First-principles data

We ran r2SCAN+rVV10 on MnZnS2 (space group P-4m2) and found that its bulk modulus B0 is 71 GPa.

When a (010)-oriented NiMoTaB2 surface (space group Imm2) (without spin polarization) is calculated with r2SCAN, the work function is 5.18 eV.

When Ni20LiSi2B6 (space group Fm-3m) is calculated with r2SCAN, the formation enthalpy is -0.32 eV atom⁻¹.

We ran r2SCAN+rVV10 on a (10-11)-oriented Al3AsSe3 surface (space group R3m) (remark: may be polar) and found that its surface energy σ is 0.82 J/m^2.

We ran r2SCAN on NaK2PO4 (space group Pnma) and found that its formation enthalpy is -2.40 eV atom⁻¹.

We ran r2SCAN on Os2ZrHfSb2 (space group P-4m2) and found that its mass per unit volume is 11.69 g/cm3, its cohesive energy (E_coh) is 6.01 eV atom⁻¹ and its total DOS at the Fermi energy is 1.203 per eV per atom.

When Ac2MgO4 (space group I4/mmm) is calculated with r2SCAN, the atomic volume is 14.7 Å^3/atom.

When W4SnTi4Pb3O24 (space group P1) is calculated with r2SCAN, the bulk modulus B0 is 114 GPa.

We ran Boltzmann transport with scattering in proportion to the density of states (r2SCAN's bands fitted to HSE06's, without spin-orbit coupling) on Sc3ZnMgSbS8 (space group R3m) (temperature: 300, bands: hse06, doping: 20) and found that its thermopower at room temperature for electron doping of 10²⁰ cm⁻³ in the DOS scattering model is -29 μV K⁻¹ and its thermoelectric power for 10²⁰ holes/cm³ at room temperature in the DOS scattering model is 219 μV K⁻¹.

When PtMnSi (space group F-43m) is calculated with r2SCAN, the median-to-maximum ratio of the plasma frequencies along the three principal axes is 1, the solar absorptance of a flat surface is 45 %, the visible light transmission (VLT) at 10 nm film thickness is 49 %, the Q_LSP (−ε′/ε″) at 633 nm is 0.00, the reflectance (633 nm) is 30 % and the variation of reflectance R with polarisation at 633 nm is 0 points.

We ran HSE06 on InSiAsO6 (space group P2/m) and found that its calculated VBM–CBM gap is 4.41 eV.

When AlBe3CuO5 (space group P3m1) is calculated with r2SCAN+U, the atomic volume is 8.0 Å^3/atom.

When Ti2Bi2O7 (space group Ima2) is calculated with r2SCAN, the mass per unit volume is 7.25 g/cm3, the energy above the lowest-energy combination of other phases is 18 meV per atom and the cohesive energy (E_coh) is 5.49 eV atom⁻¹.

When WYBaKO6 (space group F-43m) (temperature: 900, carriers: electrons, doping: 19) is calculated with r2SCAN, the ratio of the maximum n-type power factor along the best axis to the worst-axis power factor at the same carrier concentration (AMSET, 900 K) is 1.0, the zT_max (n-type, 900 K, assumed κ_lat) is 0.61, the deformation potential constant E1 for electrons is 0.5 eV, the ε∞ used in AMSET is 4.3, the static dielectric constant used in AMSET is 34.8 and the effective polar phonon energy is 68 meV.

We ran r2SCAN on Mg3Cs4F10 (space group Cmce) and found that its formation enthalpy is -3.44 eV atom⁻¹.

When Cd2Hf2(CN2)3N2 (space group R-3m) is calculated with r2SCAN, the atomic volume is 12.7 Å^3/atom.